## rhombohedral sodium hexachlorohafnate (R-3), calculated at 300 K
r²SCAN+rVV10 results
median mean free path of heat carriers: 7.8 nm
κ-weighted median phonon speed: 1.5 km/s
median relaxation time of heat-carrying phonons: 5.8 ps

## Ba2Ag2NpS5 (C2/m), at 300 K
r²SCAN+rVV10 results
median mean free path of heat carriers: 23 nm
κ-weighted median phonon speed: 1.7 km/s
median relaxation time of heat-carrying phonons: 13 ps